Computed values

Calculations on a surface Hf atom (bonded to 6 O, and to N of the adsorbate; 1.8 Å below the adsorbate-free surface's top heavy atom) beside intact adsorbed tBuNH2 on hydroxylated monoclinic HfO2(-111), with 2.3 terminal OH and 2.3 bridging OH per nm² (coverage 0.76 per nm²) with PBEsol ΔSCF on r²SCAN+rVV10 geometries (remark: its lab check passed, but had no case like this; its calibration, in a metal, may not carry over; less sure for a transition metal in a compound) yield a Hf 4f7/2 core ionization energy (relative to the vacuum level of the surface with no adsorbate, calibrated using one experimental peak) of 21.09 eV.